Calculated properties

Formula, Space group, System, Theory, Result
CoGe2, C2/m, +1% biaxial strain in the (001) plane, r2SCAN+rVV10, density of states within about 0.2 eV of the Fermi energy 0.477 states/eV per atom
TiSn3Se8, -, "atomically thin sheet, on the lattice of ZrSn3Se8", GGA-PBEsol, density of states within about 0.2 eV of the Fermi energy 0.164 states/eV per atom
Zr2TiS2Se4, No. 156, -1% biaxial strain in the (0001) plane, vdW-DF3-opt1, density of states within about 0.2 eV of the Fermi energy 0.173 states/eV per atom
MnAu4Mg3, I4/mmm, +2.25% biaxial strain in the (001) plane, GGA-PBEsol, density of states within about 0.2 eV of the Fermi energy 0.359 states/eV per atom; near-E_F spin polarization -17.82 %; maximum atom-resolved spin moment 3.826 Bohr magnetons; strain energy 4.583 meV/atom; mean in-plane normal stress in the tension-positive convention 1.526 GPa